## NH2/NH-terminated amorphous Si3N4 (4.3 NH2/nm², 4.3 NH/nm²), reaction C5HF6O2* + H* → Hhfac at a full inhibitor layer of hexafluoroacetylacetone (enol) (bound by Hhfac + NH2* → C5HO2F6* + NH3; 1.7 per nm²), 1.16 nm² cell
HSE06-D3(BJ)//r2SCAN+rVV10 results
remark: r2SCAN+rVV10 missed its lab check on layers' densities and losses; its edge-sharing tetrahedra may be unusually reactive; one patch of a glass that a learned potential made; the slab has a lower form
E_a: 3.85 eV
ΔE_rxn (adsorbed products): 3.39 eV
energy change of reaction, with the gaseous product released from the surface: 4.08 eV
energy cost of desorbing the volatile by-product: 0.69 eV

## gaseous triethylaluminium (AlEt3), C atom (bonded to 2 H, C and Al; one of 3 alike), isolated molecule
r2SCAN ΔSCF on r2SCAN+rVV10 geometries results
remark: its lab check passed, but lacked some of these elements
C 1s core-electron binding energy (CEBE) relative to vacuum after calibration to a single measured line: 289.36 eV
C 1s binding energy shift relative to C bonded to 4 H in gas-phase CH4: -1.48 eV
initial-state contribution to the C 1s core-level shift relative to C bonded to 4 H in gas-phase CH4: -0.29 eV
C 1s final-state shift (screening part only) vs. C bonded to 4 H in CH4(g): -1.19 eV

## Al(Me-amd)(CH3)* → Al(Me-amd)* + CH3* on the Al/Sc-terminated Al3Sc(111) surface, Me-amd: N,N'-dimethylacetamidinate
harmonic transition-state theory on r2SCAN+rVV10//rev-vdW-DF2 results
remark: the same calculation in rev-vdW-DF2 missed its lab check on barriers
log10(k_f/s⁻¹) at 200 °C: 1.7
log10(k_f/s⁻¹) at 300 °C: 3.6
log10(k_f/s⁻¹) at 400 °C: 5.0
base-10 logarithm of the per-site reverse rate constant in s⁻¹ at 300 °C and unit coverages: 7.3

## gas-phase reaction SiH3Me + NH3 → SiH2Me(NH2) + H2
PBE0-D3(BJ) results
remark: not checked against measurements; the barrier from the reactants' complex may be much higher
Δ‡H (one step, 298 K, from separated reactants): 153.6 kJ mol⁻¹
S(TS) − ΣS(separated reactants) at 298 K and 1 bar, one step: -132 J/(mol K)

## TiSi2 (Fddd), Ti migration by the vacancy mechanism, self-diffusion, axes a < b < c, rich limits set by the pure elements or spontaneous vacancies, ignoring other compounds
RPBE on r2SCAN geometries results
remark: the same calculation in r2SCAN missed its lab check; an upper bound; diffusion in real samples may be far faster
Ti-rich activation energy for diffusion via equilibrium vacancies: 7.37 eV
Si-rich activation energy for diffusion via equilibrium vacancies: 5.83 eV

## CoSi2 (Fm-3m), (331) surface, outer planes as cut: Co/Si/Si/Co at depths of 0.0/0.3/0.9/1.2 Å
rev-vdW-DF2 results
remark: not checked against measurements
specific surface energy (at mid-range chemical potentials): 2.41 J/m^2
specific surface energy (Si-poor limit): 2.37 J/m^2
specific surface energy (Si-rich limit): 2.46 J/m^2

## tetragonal zirconia, Al in an interstitial position
r²SCAN results
remark: a lower state may be missing
no. of unpaired electrons for defect charge +3: 0.0
no. of unpaired electrons for defect charge +2: 1
no. of unpaired electrons for defect charge +1: 0.0

## isolated slab with 6 metal-atom layers built from bulk P21/c HfO2 in the (001) orientation, 2×1 cell, bare, doped with 2 N for O and 1 O vacancy per 53 Å² cell, dopants in the outermost cation layer
one-shot HSE06 on r2SCAN+rVV10 orbitals and geometries results
remark: the same calculation in r2SCAN+rVV10 missed its lab check
dopant segregation energy with respect to the film centre (negative if favourable): -0.641 eV per N

## amorphous SiO2 with 4.1 OH per nm², C atom (in a molecule with no bond to the surface; bonded to 3 H and C) of intact adsorbed EtSH, coverage 0.69 per nm²
r2SCAN ΔSCF on r2SCAN+rVV10 geometries results
remark: not checked against measurements; one small patch, and a learned potential made the glass; the surface is metastable, as it has a lower form
ΔE_B(C 1s) relative to C bonded to 3 H and C in C2H5SH(g): -0.81 eV
initial-state part of the C 1s shift (relative to C bonded to 3 H and C in gaseous EtSH): 0.08 eV
final-state (screening) part of the C 1s shift (relative to C bonded to 3 H and C in gaseous EtSH): -0.89 eV

## bare Mo(110) slab, MoO2Cl2 adsorbed on a full inhibitor layer of N,N-dimethylaniline (bound by PhNMe2 → C8H10N* + ½ H2; 2.0 per nm²), 1.54 nm² cell
optB88-vdW//r2SCAN+rVV10 results
remark: not checked against measurements
molecular ΔE_ads (negative for binding): -2.75 eV

## oxygen vacancy (V_O) in amorphous gallium zinc oxide with Ga:Zn = 2:1, 168-atom sample no. 6
HISS + transition-state theory with r2SCAN prefactors results
remark: a learned potential made the glass; not checked against measurements; the highest saddle's energy is only estimated
Arrhenius activation energy of the defect diffusivity (q = +2, 100–400 °C): 1.43 eV
lg(D_0 / cm² s⁻¹), charge state +2, Arrhenius fit over 100–400 °C: -1.1

## amorphous Ta2O5 with 4.7 OH per nm², reaction [C2H5O]* + Ru(tmm)(CO)3 → [C2H5O]Ru(tmm)(CO)2* + CO (Ru(tmm)(CO)3 = tricarbonyl(trimethylenemethane)ruthenium) at a full inhibitor layer of ethanol (bound by EtOH + OH* → C2H5O* + H2O; 4.7 per nm²), less one molecule per cell,, 1.27 nm² cell, gas at 10 Pa
transition-state theory on ωB97M-V//r2SCAN+rVV10 results
remark: not checked against measurements; an unconfirmed saddle; one patch of a glass that a learned potential made; the slab has a lower form; with estimated vibrations
log10 k_fwd (k_fwd in s⁻¹, adsorbed reactant) at 250 °C: -3.5

## InGaZnO4 in a low-density amorphous state at 5.24 g/cm³, Zn atom (bonded to 4 O; 2.40 Å from the defect) at an O vacancy (charge +2; the missing O was bonded to 1 In, 1 Ga and 1 Zn; nearest metals In at 2.3 Å, Zn at 2.4 Å, Ga at 2.8 Å, In at 3.1 Å and Ga at 3.4 Å)
r²SCAN results
remark: not checked against measurements; a learned potential made the glass; without the cell's charged background, about 0.2 eV higher per unit of positive charge; with the core hole its sign may differ
initial-state zinc 1s core-electron binding energy minus its mean value in the film without defects: 0.81 eV
initial-state zinc 1s core-electron binding energy minus that of the same atom without the defect: 1.04 eV

## Si(001)-(2×1) with all other surface sites capped by H, reaction CH3* + H* → CH4(g) (recombinative desorption) at the two atoms of one dimer (Ge-CH3 and Ge-H), 2.36 nm² cell
ωB97M-V//r2SCAN+rVV10 with a CCSD(T) cluster correction results
remark: r2SCAN+rVV10 missed its lab check on barriers
E_a: 2.74 eV
backward barrier from the adsorbed products: 1.67 eV

## cyclo-CCH2CH2CH(O)CHCH2CH2CH adsorbed on Rh(111)
RPBE//rev-vdW-DF2 results
remark: the same calculation in rev-vdW-DF2 missed its lab check
ΔE_form with H2O, CH4 and H2 gases as the energy reference: 10.63 eV

## the reaction Ru(dmbd)(CO)* → Ru(CO)* + dmbd* on Ru(10-11), dmbd: 2,3-dimethylbutadiene
rev-vdW-DF2 results
remark: this method missed its lab check; close to its periodic image, so may depend on the cell's size; a much lower path may exist; no saddle, and the path may rise further
peak energy of the proposed reaction pathway with respect to the adsorbed reactant: 1.06 eV

## gas-phase dissociative ionization e⁻ + GaMe2(SH) → GaMe(SH)⁺ + CH3 + 2 e⁻
CCSD(T)//ωB97X-D3(BJ) results
remark: not checked against measurements
thermochemical reaction threshold ΔE(0 K): 9.85 eV

## gas-phase electron-impact dissociative ionization GeHI2 + e⁻ → I⁺ + GeHI + 2e⁻
ωB97M-V//ωB97X-D3(BJ) results
remark: not checked against measurements
thermochemical reaction threshold ΔE(0 K): 11.63 eV

## gas-phase dissociative electron attachment e⁻ + SeH(tBu) → SeH⁻ + tBu
CCSD(T)//ωB97X-D3(BJ) results
remark: not checked against measurements
thermochemical reaction threshold ΔE(0 K): 0.45 eV

## amorphous mixed oxide of indium, gallium and zinc in the atomic proportions 10:1:1, In atom (neighbours O at 2.09, 2.11, 2.19 and 2.24 Å; H at 1.85 Å; nearest metal In at 3.25 Å; 1.85 Å from the defect) at an O vacancy holding one H (charge +1; as H on metal; the missing O was bonded to 4 In; nearest metals In at 2.2 Å, In at 2.2 Å, In at 2.5 Å, In at 3.1 Å and Zn at 3.4 Å)
LAK ΔSCF on r2SCAN geometries results
remark: not checked against measurements; a learned potential made the glass; without the cell's charged background, about 0.2 eV higher per unit of positive charge
XPS chemical shift ΔE_b of the In 3d level relative to its mean in the defect-free film: 0.21 eV

## fcc silver, O_i diffusion, path: the lowest for long-range travel
r²SCAN results
remark: a doubtful electronic state; the same calculation in PBEsol missed its lab check
migration volume ΔV_m = ∂E_m/∂P: 2.8 Å³
dE_m/dε for in-plane biaxial strain, (111) plane (ε > 0 in tension, min. over orientations): -121 meV/%
dE_m/dε for in-plane biaxial strain, (111) plane (ε > 0 in tension, max. over orientations): 14 meV/%
strain derivative of the migration barrier for uniaxial stress along [100] (tensile strain positive): -3 meV/%

## SiBrI(ads) → SiBr(ads) + I(ads) on hexagonal MoSi2(10-11) (Si termination)
RPBE//rev-vdW-DF2 results
remark: the surface itself rearranges; the saddle has no imaginary mode on a rigid slab; the barrier may be too low, as DFT didn't follow the whole path
energy barrier for the surface reaction from the adsorbed initial state: 0.23 eV

## the Si-terminated fluorite CoSi2(111) / Si-terminated fluorite NiSi2(111) junction, listed from the bottom up, strained by up to 0.7%, close-packed rows parallel
GGA-PBEsol results
remark: the same calculation in r2SCAN missed its lab check; an idealized interface
interfacial work of adhesion between the CoSi2 underlayer and the NiSi2 overlayer: 3.11 J/m^2

## gas-phase ion-pair formation e⁻ + Si(NSi2H6) → Si⁻ + NSi2H6⁺ (rearranged) + e⁻
ωB97M-V//ωB97X-D3(BJ) results
remark: not checked against measurements
thermochemical reaction threshold ΔE(0 K): 8.99 eV

## gaseous ReO(NH2), name: amidooxorhenium
PBE0-D3(BJ)//ωB97X-D3(BJ) results
remark: the singlet is spin-contaminated, so the true gap is probably about twice this
E(singlet) − E(triplet): 0.31 eV

## an isolated pair of neutral Na and La atoms, lowest electronic state found, head-on collision, by centre-of-mass energy
scalar-relativistic PBE0 results
remark: not checked against measurements
apsis of the collision at 1 eV: 2.329 Å
apsis of the collision at 3 eV: 2.043 Å
apsis of the collision at 10 eV: 1.701 Å
apsis of the collision at 30 eV: 1.371 Å
apsis of the collision at 100 eV: 1.010 Å
apsis of the collision at 300 eV: 0.762 Å

## amorphous mixed oxide of indium, gallium and zinc in the atomic proportions 1:3:6, O atom (bonded to 1 Ga and 3 Zn; 3.30 Å from the defect) at an O vacancy holding two H (charge 0; as two H on metals; the missing O was bonded to 1 Ga and 3 Zn; nearest metals Ga at 1.9 Å, Zn at 2.0 Å, Zn at 2.0 Å, Zn at 2.3 Å and Ga at 3.4 Å)
r²SCAN results
remark: not checked against measurements; a learned potential made the glass; with the core hole its sign may differ
initial-state oxygen 1s core-electron binding energy minus its mean value in the film without defects: 0.25 eV
initial-state oxygen 1s core-electron binding energy minus that of the same atom without the defect: -0.05 eV

## gaseous Ir(allyl)(CO)⁻, doublet, anion of: (allyl)(carbonyl)iridium
ωB97X-D3(BJ) results
minimum Ir–C distance between central atom and ligand: 1.822 Å
longest Ir–C distance from the central atom to a ligand: 2.215 Å
C-Ir-allyl angle: 139 degrees

## gaseous Si2H5, name: disilanyl radical
PBE0-D3(BJ)//ωB97X-D3(BJ) results
remark: not checked against measurements
vertical ionization energy: 8.41 eV
vertical electron affinity: 1.10 eV
EA_adiab: 1.75 eV
anion vertical electron detachment energy (VEDE): 2.35 eV

## isolated Cu atom on 2×1-reconstructed Ge(100) with each dimer atom capped by one H
transition-state theory on HSE06//r2SCAN+rVV10 with r2SCAN+rVV10's prefactor results
remark: the same calculation in r2SCAN+rVV10 missed its lab check on barriers; the adatom is metastable, as it's lower once it enters or rearranges the surface; the prefactor is assumed, and may be tenfold off; only a scale, as the barrier is under 3 kT
Γ_hop per path in the easiest direction at 25 °C: 1e+11 s⁻¹
Γ_hop per path in the easiest direction at 100 °C: 1.8e+11 s⁻¹
Γ_hop per path in the easiest direction at 250 °C: 3.5e+11 s⁻¹
Γ_hop per path in the easiest direction at 400 °C: 5e+11 s⁻¹

## the reaction CH3NCH2* → CH3N* + CH2* on Al-terminated Al3Ta(110)
harmonic transition-state theory on RPBE//rev-vdW-DF2 results
log10(k_f/s⁻¹) at 200 °C: 4.3
log10(k_f/s⁻¹) at 300 °C: 6.1
log10(k_f/s⁻¹) at 400 °C: 7.3
base-10 logarithm of the per-site reverse rate constant in s⁻¹ at 300 °C and unit coverages: -1.0
log10 of the reaction probability per gas-surface collision at 300 °C: -6.6

## O⁻ formation from gaseous (COF)2 by electron-induced ion-pair dissociation, leaving CFCFO⁺, parent molecule: oxalyl fluoride
CCSD(T)//ωB97X-D3(BJ) results
remark: not checked against measurements
thermochemical reaction threshold ΔE(0 K): 16.68 eV